Relaxed structures from a DFT study of interstitial H near the interface of amorphous La2O3 on amorphous HfO2

They can include metastable forms and reference structures, such as a clean host or a free molecule. Learned potentials proposed many of the starting structures, and made any amorphous part.

A periodic cell (HHf40La36O134, net moment 1 μB), relaxed in r2SCAN:
211
Lattice="11 0 0 0 11 0 0 0 24.8596" pbc="T T T"
La 1.973 9.165 0.089
La 1.227 4.699 0.319
O 4.435 6.159 0.294
Hf 9.67 7.111 0.347
O 8.284 2.167 0.367
O 0.594 7.348 0.86
La 7.616 10.551 0.925
O 0.712 10.822 0.887
La 4.361 1.951 1.105
O 0.319 3.026 1.506
La 7.576 4.356 1.475
O 8.883 8.517 1.459
O 5.91 8.57 1.586
O 9.501 5.629 1.73
O 2.891 8.553 2.058
O 5.997 0.604 2.255
O 3.705 3.813 2.367
La 4.03 6.03 2.854
La 0.735 0.798 2.98
O 6.367 5.721 3.049
O 3.23 0.84 3.153
La 4.552 9.794 3.225
La 0.768 7.969 3.313
O 9.466 0.15 3.408
La 7.692 7.709 3.424
O 8.145 3.468 3.546
La 10.583 4.283 3.687
O 1.562 5.881 3.763
La 7.536 1.226 4.024
La 3.427 2.802 4.535
O 9.729 7.836 4.483
O 6.62 9.448 4.504
O 1.074 10.017 4.49
O 0.941 2.584 4.56
O 3.894 8.178 4.956
O 4.26 4.953 5.052
O 5.734 2.261 5.263
La 6.588 4.516 5.299
La 9.853 10.077 5.693
O 7.31 6.681 5.813
O 9.982 4.379 5.881
O 8.46 0.916 6.212
La 2.64 10.546 6.22
La 2.604 6.445 6.329
La 5.676 8.275 6.53
O 0.649 7.651 6.555
La 9.585 6.568 6.654
O 2.788 1.968 6.771
La 0.439 2.671 6.935
O 5.062 10.518 7.091
O 0.537 10.921 7.202
La 6.551 1.259 7.435
O 1.664 4.588 7.649
O 9.103 8.823 7.671
O 6.444 3.619 7.824
O 3.027 8.82 7.788
O 4.324 5.907 7.889
La 3.904 3.547 8.226
La 0.654 8.894 8.538
O 9.586 5.933 8.985
O 5.859 8.201 9.048
O 0.355 2.497 9.381
La 4.35 10.056 9.368
O 4.535 1.452 9.495
La 7.645 4.758 9.511
O 7.351 0.173 9.555
La 8.017 8.91 9.704
La 0.662 5.057 9.91
La 4.089 6.663 10.001
O 1.788 7.146 9.989
O 2.073 10.404 10.017
La 9.685 0.925 10.183
O 2.889 4.049 10.342
O 10.23 9.564 10.427
O 8.552 2.995 10.476
La 2.1 1.54 10.663
O 5.846 4.182 11.123
H 7.118 6.695 11.102
La 6.236 1.812 11.274
O 3.955 8.618 11.577
La 1.352 8.868 11.771
O 8.175 5.527 11.999
O 8.401 1.046 12.206
O 0.092 1.392 12.191
O 3.835 1.632 12.332
O 10.854 7.091 12.33
O 7.6 9.425 12.34
O 0.96 4.645 12.4
O 4.404 5.907 12.38
La 9.524 3.235 12.836
La 3.172 3.91 12.765
Hf 6.355 5.119 12.868
La 8.738 7.602 13.085
O 2.01 10.693 13.249
O 7.147 3.229 13.333
Hf 4.264 7.716 13.337
O 6.006 0.721 13.595
O 6.279 7.148 13.648
O 2.261 7.484 13.585
Hf 7.975 10.844 13.644
Hf 0.775 6.15 13.808
Hf 3.845 0.373 13.968
Hf 0.378 0.602 14.1
O 9.856 9.882 14.117
O 4.438 9.455 14.433
O 5.239 4.362 14.481
O 9.636 1.61 14.585
O 1.418 2.239 14.606
O 10.599 4.537 14.693
O 2.407 5.013 14.87
O 7.911 5.805 14.871
Hf 6.287 2.386 14.969
O 10.334 7.233 14.998
O 4.206 1.978 15.061
O 7.667 8.951 15.427
O 4.499 7.061 15.473
O 7.522 0.742 15.659
Hf 6.591 7.107 15.753
Hf 1.143 3.672 15.926
O 2.764 10.867 15.928
O 8.068 3.307 16.07
Hf 4.139 4.875 16.126
Hf 9.745 8.916 16.056
Hf 9.416 5.399 16.157
O 0.01 10.998 16.172
Hf 3.985 9.103 16.42
O 5.167 0.035 16.527
Hf 9.304 1.442 16.669
O 5.451 3.013 16.87
O 2.913 3.42 16.866
O 0.424 5.659 16.866
O 8.725 7.176 17.046
Hf 6.861 10.245 17.068
Hf 3.779 1.515 17.173
O 10.701 2.914 17.152
O 5.95 5.564 17.203
O 2.259 8.364 17.167
O 5.791 8.439 17.238
O 8.862 10.421 17.424
Hf 1.467 10.329 17.542
O 3.359 6.032 17.625
O 10.877 8.908 17.73
Hf 7.112 3.653 17.863
O 1.861 1.361 18.041
O 8.771 4.865 18.056
O 7.894 1.795 18.198
Hf 1.438 6.6 18.284
O 3.507 10.291 18.283
O 1.436 4.51 19
Hf 4.848 6.252 18.963
O 6.278 10.315 19.009
O 10.131 1.041 19.088
O 4.628 1.681 19.144
Hf 0.594 2.628 19.153
Hf 8.901 6.512 19.186
O 8.485 8.499 19.221
Hf 9.872 9.999 19.322
O 6.86 6.504 19.639
O 10.868 6.939 19.643
O 0.947 10.286 19.563
O 4.474 4.552 19.826
O 7.053 3.417 19.869
Hf 4.491 10.781 19.952
O 2.733 6.637 20.08
O 4.795 7.942 20.083
Hf 6.701 8.612 20.163
Hf 8.455 1.847 20.343
O 9.96 3.282 20.307
O 1.738 2.6 20.828
Hf 5.276 2.833 20.788
Hf 2.445 4.674 20.817
O 8.514 10.748 20.788
O 10.355 9.094 21.243
O 3.175 9.646 21.173
O 9.077 5.847 21.286
O 5.762 9.944 21.422
O 0.659 5.2 21.503
Hf 1.24 9.93 21.474
O 6.725 1.667 21.633
O 4.141 1.051 21.661
Hf 3.629 7.637 21.848
O 7.589 7.934 21.811
Hf 10.83 7.012 21.939
O 3.743 3.498 22.017
Hf 10.121 4.028 22.27
O 6.132 4.229 22.305
O 9.103 2.183 22.411
O 1.553 8.105 22.429
Hf 7.37 5.931 22.501
Hf 8.588 9.562 22.542
O 3.001 5.837 22.589
O 1.094 0.431 22.68
O 5.396 6.678 22.685
Hf 2.493 2.007 22.807
Hf 5.007 10.701 23.133
O 0.662 3.122 23.356
O 8.408 4.382 23.425
O 9.732 8.087 23.383
Hf 7.269 2.555 23.491
Hf 4.521 4.764 23.613
O 10.617 5.736 23.66
O 4.125 8.808 23.657
O 6.715 9.427 23.845
O 9.086 10.735 23.975
O 3.365 0.57 24.127
O 6.065 0.98 24.201
O 3.085 3.384 24.364
O 7.439 6.619 24.452
La 10.489 1.436 24.571
Hf 5.702 7.741 24.657
O 5.86 3.621 24.77

A periodic cell (HHf40La36O134, net moment 1 μB), relaxed in r2SCAN:
211
Lattice="11 0 0 0 11 0 0 0 24.8596" pbc="T T T"
La 1.999 9.139 0.096
La 1.237 4.669 0.34
O 4.428 6.156 0.278
Hf 9.683 7.094 0.336
O 8.284 2.146 0.365
O 0.61 7.33 0.837
La 7.615 10.536 0.916
O 0.723 10.787 0.881
La 4.361 1.94 1.097
O 8.906 8.507 1.448
O 0.307 2.998 1.508
La 7.595 4.347 1.458
O 5.92 8.568 1.573
O 9.518 5.623 1.732
O 2.912 8.502 2.07
O 5.995 0.588 2.238
O 3.623 3.814 2.324
La 4.008 6.009 2.808
La 0.747 0.763 2.975
O 6.342 5.709 2.986
O 3.238 0.822 3.13
La 4.56 9.784 3.224
La 0.742 7.952 3.278
O 9.483 0.13 3.413
La 7.683 7.686 3.389
O 8.163 3.468 3.529
La 10.579 4.238 3.688
O 1.525 5.874 3.758
La 7.547 1.22 3.997
O 0.953 2.551 4.544
La 3.418 2.788 4.517
O 9.724 7.823 4.462
O 6.634 9.44 4.481
O 1.085 9.981 4.47
O 4.228 4.967 5.012
O 3.896 8.279 5.051
O 5.726 2.251 5.188
La 6.55 4.525 5.28
O 7.319 6.688 5.722
La 9.83 10.043 5.677
O 9.979 4.3 5.902
O 8.383 0.844 6.184
La 2.657 10.458 6.208
La 2.612 6.439 6.32
La 5.776 8.322 6.543
La 9.592 6.515 6.566
O 0.644 7.631 6.561
O 2.834 1.926 6.735
La 0.474 2.588 6.924
O 5.066 10.49 7.159
O 0.541 10.846 7.166
La 6.485 1.363 7.38
O 9.022 8.732 7.621
O 6.361 3.736 7.653
O 1.643 4.525 7.658
O 4.231 5.878 7.919
O 3.002 8.743 7.855
La 3.823 3.54 8.264
La 0.64 8.86 8.537
O 9.356 6.098 8.936
O 5.959 8.21 9.085
O 0.484 2.295 9.315
La 4.309 9.963 9.385
O 7.623 1.754 9.468
La 7.755 4.396 9.5
O 4.502 1.335 9.564
La 8.252 8.129 9.676
La 0.545 4.902 10.011
La 3.977 6.65 9.996
O 1.676 7.118 10.067
O 2.007 10.312 10.051
La 9.678 0.968 10.224
O 2.833 4.027 10.394
O 10.086 9.459 10.442
La 2.113 1.446 10.739
O 9.53 3.614 10.729
O 5.89 4.156 11.023
La 6.118 1.817 11.351
O 7.711 6.204 11.549
O 3.957 8.611 11.599
La 1.247 8.852 11.792
O 8.373 1.152 12.162
O 7.354 9.649 12.206
O 0.114 1.29 12.258
O 4.41 5.917 12.337
O 3.825 1.667 12.401
O 10.723 7.037 12.371
H 6.449 9.351 12.373
O 0.969 4.65 12.465
Hf 6.379 5.246 12.719
La 3.163 3.923 12.828
La 9.655 3.209 12.976
La 8.687 7.764 13.125
O 7.189 3.416 13.225
O 2.068 10.688 13.25
Hf 4.194 7.703 13.36
O 6.003 0.741 13.639
O 6.236 7.287 13.649
O 2.191 7.497 13.586
Hf 8.03 0.129 13.808
Hf 0.728 6.157 13.842
Hf 3.893 0.393 14.029
O 9.9 9.865 14.086
Hf 0.457 0.535 14.162
O 4.418 9.438 14.438
O 5.258 4.446 14.451
O 9.607 1.454 14.638
O 1.315 2.28 14.657
O 7.937 5.9 14.745
O 10.609 4.571 14.758
Hf 6.348 2.506 14.908
O 2.4 5.035 14.906
O 10.32 7.26 15.033
O 4.209 2.036 15.081
O 7.667 9.02 15.404
O 4.471 7.06 15.481
Hf 6.574 7.139 15.729
O 7.471 0.825 15.798
O 2.723 10.881 15.925
O 8.102 3.41 16.038
Hf 1.143 3.72 16.004
Hf 4.169 4.868 16.121
Hf 9.365 5.438 16.143
Hf 9.745 8.943 16.074
O -0.001 10.95 16.216
Hf 3.97 9.091 16.421
O 5.119 0.001 16.496
Hf 9.325 1.414 16.747
O 5.47 3.057 16.873
O 2.926 3.427 16.891
O 0.377 5.674 16.908
O 8.646 7.196 17.026
Hf 6.839 10.255 17.064
Hf 3.793 1.537 17.167
O 10.709 2.892 17.185
O 5.966 5.592 17.186
O 2.239 8.358 17.175
O 5.779 8.44 17.222
O 8.84 10.412 17.456
O 3.357 6.029 17.627
Hf 1.473 10.321 17.576
O 10.867 8.891 17.763
Hf 7.127 3.672 17.862
O 1.883 1.356 18.059
O 8.785 4.885 18.061
O 7.92 1.841 18.225
Hf 1.436 6.61 18.293
O 3.507 10.264 18.291
O 1.439 4.493 18.996
Hf 4.851 6.252 18.952
O 6.274 10.313 19.006
O 10.134 1.028 19.055
O 4.643 1.675 19.137
Hf 0.605 2.613 19.167
Hf 8.902 6.509 19.204
O 8.489 8.492 19.238
Hf 9.873 9.989 19.34
O 6.86 6.499 19.639
O 0.949 10.294 19.588
O 10.872 6.935 19.666
O 4.474 4.555 19.822
O 7.053 3.441 19.873
Hf 4.488 10.778 19.952
O 2.723 6.637 20.084
O 4.79 7.938 20.075
Hf 6.697 8.605 20.159
O 9.97 3.261 20.321
Hf 8.453 1.852 20.351
O 1.746 2.591 20.841
Hf 5.282 2.837 20.778
Hf 2.45 4.668 20.813
O 8.523 10.755 20.794
O 3.178 9.641 21.184
O 9.077 5.836 21.286
O 10.359 9.089 21.254
O 5.765 9.941 21.415
O 0.661 5.181 21.501
Hf 1.243 9.921 21.494
O 6.731 1.67 21.624
O 4.145 1.047 21.658
Hf 3.631 7.627 21.845
O 7.582 7.926 21.807
Hf 10.841 6.997 21.94
O 3.75 3.494 22.01
Hf 10.129 4.017 22.286
O 6.137 4.222 22.309
O 9.104 2.175 22.423
O 1.557 8.095 22.441
Hf 7.373 5.923 22.501
Hf 8.588 9.548 22.539
O 3.004 5.828 22.582
O 1.097 0.428 22.689
O 5.398 6.669 22.677
Hf 2.499 2.001 22.805
Hf 5.007 10.691 23.128
O 0.663 3.107 23.368
O 8.41 4.375 23.434
O 9.72 8.06 23.371
Hf 7.271 2.546 23.491
Hf 4.524 4.755 23.607
O 10.627 5.717 23.66
O 4.131 8.798 23.653
O 6.717 9.418 23.837
O 9.096 10.712 23.975
O 3.371 0.558 24.127
O 6.068 0.97 24.189
O 3.089 3.369 24.352
O 7.441 6.609 24.451
La 10.495 1.412 24.574
Hf 5.707 7.73 24.65
O 5.858 3.612 24.772

A periodic cell (HHf40La36O134, net moment 1 μB), relaxed in r2SCAN:
211
Lattice="11 0 0 0 11 0 0 0 24.8596" pbc="T T T"
La 1.975 9.152 0.091
La 1.222 4.693 0.32
O 4.423 6.163 0.282
Hf 9.672 7.109 0.346
O 8.275 2.17 0.36
O 0.59 7.349 0.867
La 7.612 10.545 0.918
O 0.712 10.816 0.86
La 4.361 1.942 1.088
O 8.86 8.509 1.444
O 0.317 3.014 1.494
La 7.578 4.356 1.464
O 5.901 8.569 1.578
O 9.511 5.611 1.708
O 2.896 8.538 2.058
O 6.004 0.598 2.25
O 3.692 3.808 2.34
La 4.034 6.003 2.832
La 0.754 0.785 2.954
O 6.367 5.71 3.041
O 3.242 0.84 3.088
La 4.551 9.789 3.227
La 0.801 7.958 3.336
O 9.475 0.142 3.372
La 7.679 7.707 3.419
O 8.149 3.47 3.541
La 10.587 4.262 3.679
O 1.566 5.856 3.768
La 7.557 1.229 4.003
O 0.958 2.57 4.53
La 3.444 2.766 4.515
O 9.728 7.837 4.45
O 6.586 9.414 4.506
O 1.111 10.025 4.472
O 4.271 4.931 5.019
O 3.844 8.204 4.992
O 5.748 2.244 5.254
La 6.588 4.496 5.3
La 9.88 10.074 5.663
O 7.312 6.654 5.807
O 9.996 4.352 5.874
O 8.48 0.909 6.177
La 2.589 6.379 6.301
La 2.658 10.437 6.259
O 0.67 7.675 6.484
La 9.601 6.552 6.593
La 5.645 8.207 6.559
O 2.817 1.917 6.719
La 0.479 2.594 6.9
O 5.064 10.437 7.141
O 0.562 10.855 7.189
La 6.564 1.21 7.413
O 1.64 4.547 7.628
O 9.087 8.83 7.591
O 4.333 5.838 7.842
O 6.476 3.541 7.897
O 3.049 8.651 7.861
La 3.897 3.497 8.235
La 0.658 8.808 8.534
O 9.553 6.11 8.935
O 5.91 8.114 9.101
O 0.514 2.363 9.318
La 4.376 9.976 9.439
O 7.471 0.249 9.508
O 4.463 1.412 9.511
La 7.691 4.811 9.544
La 8.089 8.855 9.584
La 0.53 4.924 9.889
La 3.922 6.609 9.942
O 1.632 7.078 10.005
O 2.06 10.326 10.004
La 9.723 0.971 10.19
O 2.873 4.121 10.332
O 10.187 9.585 10.427
O 9.169 3.408 10.527
La 2.166 1.449 10.693
O 5.905 4.122 11.097
La 6.136 1.726 11.281
O 3.817 8.499 11.53
O 7.839 6.007 11.718
La 1.296 8.857 11.767
O 8.408 1.184 12.165
O 0.122 1.352 12.227
H 6.489 9.735 12.214
O 4.421 5.907 12.334
O 3.868 1.78 12.367
O 0.889 4.663 12.408
O 10.761 7.107 12.371
O 7.458 9.626 12.37
La 3.132 3.972 12.746
Hf 6.369 5.167 12.785
La 9.653 3.262 12.857
La 8.677 7.681 13.103
O 2.081 10.753 13.192
O 7.237 3.365 13.347
Hf 4.208 7.705 13.313
O 6.106 0.836 13.631
O 6.231 7.236 13.65
O 2.206 7.502 13.6
Hf 8.123 0.121 13.768
Hf 0.721 6.176 13.827
Hf 3.948 0.379 13.889
Hf 0.473 0.596 14.133
O 9.846 9.89 14.072
O 4.433 9.439 14.408
O 5.223 4.398 14.465
O 9.595 1.513 14.575
O 1.322 2.307 14.634
O 10.579 4.576 14.729
O 7.912 5.88 14.809
Hf 6.283 2.526 14.946
O 2.376 5.05 14.877
O 10.309 7.266 15.014
O 4.217 1.97 15.053
O 7.66 8.988 15.434
O 4.452 7.057 15.463
O 7.506 0.82 15.716
Hf 6.548 7.142 15.725
O 2.715 10.864 15.899
Hf 1.128 3.74 15.981
O 8.072 3.379 16.081
Hf 4.124 4.907 16.109
Hf 9.73 8.933 16.068
Hf 9.363 5.423 16.157
O 10.984 10.972 16.171
Hf 3.951 9.116 16.391
O 5.13 0.012 16.497
Hf 9.297 1.454 16.743
O 2.918 3.433 16.848
O 5.446 3.048 16.865
O 0.382 5.686 16.885
Hf 3.772 1.523 17.135
O 8.696 7.196 17.051
Hf 6.833 10.253 17.051
O 10.682 2.933 17.16
O 5.938 5.593 17.183
O 2.233 8.373 17.174
O 5.756 8.45 17.212
O 8.833 10.428 17.435
Hf 1.453 10.341 17.546
O 3.334 6.042 17.623
O 10.859 8.912 17.748
Hf 7.092 3.688 17.878
O 1.853 1.377 18.015
O 8.759 4.885 18.071
O 7.871 1.83 18.214
Hf 1.421 6.632 18.284
O 3.488 10.303 18.27
Hf 4.83 6.268 18.949
O 10.111 1.055 19.006
O 1.427 4.506 18.981
O 6.263 10.315 18.993
O 4.626 1.69 19.124
Hf 0.595 2.631 19.151
Hf 8.891 6.529 19.193
O 8.475 8.515 19.231
Hf 9.857 10.014 19.323
O 6.844 6.515 19.623
O 0.928 10.328 19.572
O 10.861 6.951 19.652
O 4.467 4.563 19.812
O 7.044 3.445 19.88
Hf 4.478 10.794 19.936
O 2.714 6.646 20.073
O 4.776 7.95 20.075
Hf 6.682 8.615 20.156
Hf 8.437 1.864 20.347
O 9.962 3.268 20.309
O 1.736 2.602 20.82
Hf 5.262 2.842 20.777
Hf 2.436 4.682 20.804
O 8.525 10.779 20.787
O 10.347 9.1 21.241
O 3.165 9.656 21.165
O 9.067 5.85 21.283
O 5.756 9.957 21.406
O 0.649 5.199 21.489
Hf 1.231 9.939 21.476
O 4.134 1.061 21.646
O 6.715 1.678 21.622
Hf 3.618 7.643 21.844
O 7.576 7.939 21.802
Hf 10.826 7.016 21.936
O 3.733 3.509 22.004
Hf 10.115 4.034 22.272
O 6.123 4.234 22.302
O 9.09 2.193 22.411
O 1.545 8.111 22.428
Hf 7.361 5.935 22.499
Hf 8.582 9.562 22.534
O 2.99 5.842 22.577
O 1.082 0.445 22.67
O 5.385 6.683 22.674
Hf 2.487 2.013 22.798
Hf 4.999 10.704 23.12
O 0.654 3.126 23.35
O 8.401 4.39 23.425
O 9.718 8.082 23.377
Hf 7.258 2.561 23.487
Hf 4.513 4.768 23.605
O 4.117 8.812 23.645
O 10.62 5.739 23.653
O 6.705 9.429 23.833
O 9.08 10.734 23.965
O 3.36 0.572 24.108
O 6.059 0.982 24.188
O 3.079 3.384 24.351
O 7.426 6.619 24.446
La 10.482 1.435 24.563
Hf 5.695 7.745 24.649
O 5.854 3.628 24.763

A periodic cell (HHf40La36O134, charge -1), relaxed in r2SCAN:
211
Lattice="11 0 0 0 11 0 0 0 24.8596" pbc="T T T"
La 2.005 9.14 0.112
O 8.278 2.217 0.35
O 4.424 6.179 0.272
Hf 9.673 7.092 0.34
La 1.239 4.672 0.352
O 0.59 7.347 0.862
O 0.783 10.826 0.86
La 7.67 10.574 0.985
La 4.328 1.949 1.094
O 0.31 3.012 1.506
La 7.549 4.38 1.462
O 8.873 8.469 1.47
O 5.886 8.586 1.583
O 9.512 5.591 1.701
O 2.87 8.522 2.106
O 5.961 0.63 2.255
O 3.554 3.839 2.304
La 3.953 6.031 2.823
O 9.276 0.281 2.876
La 0.645 0.785 2.953
O 6.286 5.721 3.021
O 3.173 0.831 3.1
La 4.532 9.815 3.247
La 0.679 7.983 3.314
La 7.612 7.709 3.421
O 8.101 3.531 3.557
La 10.543 4.29 3.681
O 1.479 5.906 3.768
La 7.518 1.282 3.974
O 0.877 2.564 4.526
La 3.357 2.773 4.501
O 9.641 7.858 4.473
O 6.586 9.454 4.508
O 0.897 10.044 4.5
O 4.176 4.956 5
O 3.796 8.279 5.022
O 5.667 2.281 5.221
La 6.486 4.531 5.298
O 7.24 6.678 5.781
La 9.74 10.008 5.822
O 9.986 4.383 5.878
O 8.439 0.927 6.1
La 2.516 6.442 6.325
La 2.517 10.402 6.257
O 0.539 7.689 6.517
La 9.502 6.548 6.637
La 5.62 8.233 6.602
O 2.747 1.898 6.691
La 0.442 2.64 6.9
O 5.021 10.454 7.156
O 0.433 10.824 7.264
La 6.502 1.27 7.37
O 1.666 4.545 7.596
O 8.949 8.835 7.703
O 6.454 3.6 7.841
O 4.284 5.885 7.825
O 2.907 8.664 7.807
La 3.85 3.522 8.207
La 0.485 8.758 8.62
O 9.662 5.933 8.909
O 5.818 8.143 9.097
O 0.59 2.418 9.311
O 7.648 0.582 9.388
La 4.2 9.993 9.382
O 4.435 1.427 9.477
La 7.756 4.766 9.571
La 7.792 9.233 9.843
La 0.56 4.917 9.95
La 3.948 6.61 9.96
O 1.662 7.084 10.019
O 1.922 10.364 10.043
La 9.857 0.99 10.172
O 2.924 4.105 10.344
O 10.118 9.561 10.463
O 9.254 3.394 10.559
La 2.192 1.487 10.719
H 5.86 10.402 10.897
O 5.927 4.112 11.097
La 6.188 1.688 11.243
O 3.801 8.526 11.564
O 7.923 5.875 11.76
La 1.306 8.846 11.816
O 8.435 1.136 12.129
O 0.173 1.368 12.253
O 4.439 5.887 12.341
O 3.921 1.647 12.362
O 0.987 4.606 12.449
O 10.855 7.029 12.365
O 7.731 9.499 12.399
La 3.201 3.917 12.774
Hf 6.396 5.124 12.798
La 9.65 3.232 12.885
La 8.744 7.624 13.075
O 2.101 10.716 13.237
O 7.238 3.296 13.342
Hf 4.248 7.689 13.316
O 6.097 0.755 13.622
O 2.254 7.482 13.646
Hf 8.11 10.966 13.648
O 6.265 7.177 13.652
Hf 0.789 6.131 13.85
Hf 3.948 0.357 13.974
O 9.958 9.86 14.148
Hf 0.482 0.576 14.155
O 4.472 9.42 14.414
O 5.259 4.363 14.475
O 9.629 1.494 14.562
O 1.393 2.265 14.677
O 10.634 4.532 14.746
O 7.939 5.822 14.84
Hf 6.333 2.447 14.946
O 2.434 5.003 14.893
O 10.353 7.213 15.026
O 4.236 1.974 15.065
O 7.696 8.949 15.446
O 4.494 7.039 15.472
O 7.537 0.767 15.691
Hf 6.594 7.111 15.721
O 2.759 10.851 15.905
Hf 1.175 3.698 16.007
O 8.113 3.327 16.067
Hf 4.173 4.876 16.121
Hf 9.761 8.893 16.064
O 0.032 0.033 16.226
Hf 9.414 5.399 16.158
Hf 3.994 9.083 16.4
O 5.164 10.997 16.483
Hf 9.33 1.422 16.68
O 5.498 3.003 16.866
O 2.968 3.416 16.888
O 0.436 5.661 16.89
Hf 6.876 10.237 17.042
O 8.74 7.169 17.056
Hf 3.809 1.508 17.162
O 10.711 2.901 17.179
O 5.974 5.563 17.197
O 2.271 8.358 17.178
O 5.795 8.428 17.219
O 8.875 10.417 17.437
O 3.373 6.028 17.628
Hf 1.49 10.331 17.555
O 10.896 8.902 17.738
Hf 7.144 3.645 17.871
O 1.89 1.364 18.046
O 8.794 4.863 18.067
O 7.936 1.804 18.213
Hf 1.458 6.62 18.288
O 3.529 10.294 18.267
O 1.451 4.492 18.992
Hf 4.87 6.25 18.952
O 6.288 10.309 18.987
O 10.149 1.029 19.126
O 4.655 1.676 19.132
Hf 0.602 2.615 19.169
Hf 8.921 6.51 19.191
O 8.503 8.495 19.223
Hf 9.888 9.991 19.333
O 6.878 6.502 19.64
O 0.966 10.279 19.57
O 10.887 6.942 19.651
O 4.489 4.553 19.82
O 7.066 3.417 19.875
Hf 4.504 10.778 19.945
O 2.739 6.641 20.076
O 4.809 7.941 20.069
Hf 6.716 8.616 20.154
O 9.971 3.279 20.318
Hf 8.467 1.84 20.358
O 1.747 2.596 20.837
Hf 5.283 2.831 20.782
Hf 2.457 4.674 20.807
O 8.514 10.736 20.795
O 3.182 9.64 21.157
O 9.091 5.853 21.284
O 10.368 9.094 21.252
O 5.77 9.944 21.41
O 0.67 5.19 21.496
Hf 1.251 9.927 21.485
O 4.148 1.05 21.646
O 6.727 1.662 21.63
Hf 3.643 7.642 21.839
O 7.596 7.935 21.804
Hf 10.845 7.007 21.944
O 3.751 3.499 22.006
Hf 10.133 4.026 22.28
O 6.134 4.233 22.3
O 9.102 2.183 22.418
O 1.567 8.105 22.438
Hf 7.375 5.936 22.489
O 3.01 5.841 22.569
Hf 8.584 9.559 22.558
O 1.099 0.437 22.674
O 5.401 6.686 22.672
Hf 2.494 2.007 22.8
Hf 5.032 10.712 23.129
O 0.659 3.111 23.368
O 8.411 4.396 23.411
O 9.726 8.07 23.379
Hf 7.264 2.568 23.49
Hf 4.52 4.775 23.603
O 4.138 8.819 23.648
O 10.638 5.73 23.656
O 6.73 9.428 23.832
O 9.104 10.723 23.991
O 3.384 0.575 24.112
O 6.075 0.993 24.2
O 3.083 3.385 24.342
O 7.434 6.613 24.447
La 10.479 1.432 24.594
Hf 5.715 7.76 24.653
O 5.844 3.632 24.768
